First-principles data

Task: estimate the DD-PBE0 on HSE06 geometries result for a substitutional Mg impurity at the Si site complexed with a substitutional Sn impurity at the Si site (Mg<sub>Si</sub>–Sn<sub>Si</sub>) in alpha-quartz O<sub>2</sub>Si (space group P3<sub>2</sub>21) (charge -1, spin 1/2, about C1 symmetry, nucleus: Sn with 4 O at 1.90 to 1.93 Å, part of the defect, 1.93 Å from the atom with the most spin) (remark: HSE06, which gave the structure, may spread the hole too far).
Answer: net spin on the atom (in its Voronoi cell) -0.009 electrons

Task: estimate the DD-PBE0 on HSE06 geometries result for Au on Si's site next to In on Si's site in diamond cubic Si (space group Fd-3m) (charge -1, spin 1/2, about Cs symmetry, nucleus: In with 3 Si at 2.53 to 2.54 Å and 1 Au at 2.74 Å, part of the defect, 3.84 Å from the atom with the most spin).
Answer: net spin on the atom (in its Voronoi cell) 0.009 electrons

Task: estimate the r²SCAN on HSE06 geometries result for a substitutional Cu impurity at the Si site (Cu<sub>Si</sub>) in 3C-CSi (space group F-43m) (3C polytype, charge +1, spin 1, about C3v symmetry, nucleus: Si with 4 C at 1.88 to 1.89 Å, 3.06 Å from the atom with the most spin, mean of 3 alike).
Answer: net spin on the atom (in its Voronoi cell) 0.001 electrons

Q: What does HSE06 give for a substitutional Al impurity at the Si site complexed with a Si antisite on the Hf site (Al<sub>Si</sub>–Si<sub>Hf</sub>) in zircon-type HfO<sub>4</sub>Si (charge 0, spin 1/2, about C1 symmetry, nucleus: Si with 6 O at 1.78 to 1.93 Å and 1 Si at 2.62 Å, part of the defect, 1.78 Å from the atom with the most spin) (remark: a lower, rearranged state exists)?
A: The net spin on the atom (in its Voronoi cell) is -0.008 electrons, the net s spin on the atom (in its PAW sphere) is -0.002 electrons, the net p spin on the atom (in its PAW sphere) is -0.005 electrons and the net d spin on the atom (in its PAW sphere) is -0.001 electrons.

Task: estimate the r²SCAN on HSE06 geometries result for a substitutional N impurity at the O site complexed with a substitutional Ta impurity at the Hf site (N<sub>O</sub>–Ta<sub>Hf</sub>) in ordered Hf<sub>0.5</sub>Zr<sub>0.5</sub>O<sub>2</sub> (space group Pc) (polar orthorhombic phase, Hf and Zr in alternate (001) planes, charge +1, spin 1/2, on the O site with 2 Hf and 1 Zr at a mean 2.11 Å, about C1 symmetry, nucleus: Zr with 6 O at 2.03 to 2.26 Å and 1 N at 2.28 Å, 2.28 Å from the atom with the most spin) (remark: this charge is never the stable one).
Answer: net spin on the atom (in its Voronoi cell) -0.008 electrons

Task: estimate the r²SCAN on HSE06 geometries result for a substitutional Ca impurity at the Sn site (Ca<sub>Sn</sub>) in rutile O<sub>2</sub>Sn (space group P4<sub>2</sub>/mnm) (charge -1, spin 1/2, about Cs symmetry, nucleus: Sn with 6 O at 2.06 to 2.08 Å, 3.58 Å from the atom with the most spin).
Answer: net spin on the atom (in its Voronoi cell) -0.001 electrons

Task: estimate the r²SCAN on HSE06 geometries result for a substitutional C impurity at the O site complexed with a substitutional Nb impurity at the Hf site (C<sub>O</sub>–Nb<sub>Hf</sub>) in m-HfO<sub>2</sub> (charge -2, spin 1/2, on the O site with 4 Hf at a mean 2.20 Å, about C1 symmetry, nucleus: Hf with 6 O at 2.06 to 2.27 Å and 1 C at 2.20 Å, 3.43 Å from the atom with the most spin).
Answer: net spin on the atom (in its Voronoi cell) 0.013 electrons

Q: What does r²SCAN on HSE06 geometries give for the Mn interstitial (Mn<sub>i</sub>) in zinc-blende Si<sub>0.5</sub>Ge<sub>0.5</sub> (an ordered alloy, charge 0, spin 3/2, about C3v symmetry, nucleus: Mn with 4 Si at 2.43 to 2.53 Å and 6 Ge at 2.77 to 2.86 Å, part of the defect and with the most spin) (remark: the ground state is unsure)?
A: The net spin on the atom (in its Voronoi cell) is 3.279 electrons.

Q: What does r²SCAN on HSE06 geometries give for Sr on Zr's site next to a vacancy of O in monoclinic ZrO2 (space group P21/c) (charge -1, spin 1/2, on the O site with 3 Zr at a mean 2.09 Å, about C1 symmetry, nucleus: Zr with 6 O at 2.07 to 2.18 Å, with the most spin)?
A: The net spin on the atom (in its Voronoi cell) is 0.292 electrons.

Q: What does r²SCAN on HSE06 geometries give for a substitutional Hf impurity at the Al site complexed with a substitutional Hf impurity at the Al site (Hf<sub>Al</sub>–Hf<sub>Al</sub>) in theta-Al<sub>2</sub>O<sub>3</sub> (charge +1, spin 1/2, on the Al site with 6 O at a mean 1.93 Å and the Al site with 6 O at a mean 1.93 Å, about Cs symmetry, nucleus: Hf with 6 O at 2.02 to 2.15 Å, part of the defect and with the most spin, mean of 2 alike)?
A: The net spin on the atom (in its Voronoi cell) is 0.343 electrons.